Computed values

Au2Ag3Zn6 (No. 12) by r2SCAN -> calculated band gap 0.00 eV
Cu2Al4AsPSe4 (C222) by HSE06 -> calculated band gap 1.95 eV
K2HgSnSe4(100) (No. 121), film thickness 12.0 Å by HISS -> calculated band gap 2.97 eV; vs experiment: bulk K2HgSnSe4 (tetragonal): band gap = 2.01 eV
SnPbGeBr6 (No. 149) by GW (G0W0 from HSE06) -> calculated band gap 3.34 eV